With DD-PBE0 on HSE06 geometries, we obtain for a Rh interstitial defect in beta-Si3N4 (charge -2, spin 1/2, about C3h symmetry, nucleus: Rh with 3 Si at 2.45 to 2.47 Å and 3 N at 2.55 to 2.58 Å, part of the defect and with the most spin) (remark: transition-metal guests' couplings missed their lab check; this charge is never the stable one; the orbital term is left out, and may be large) an axial ¹⁰³Rh hyperfine coupling b (A∥ = a + 2b) of 0.89 MHz.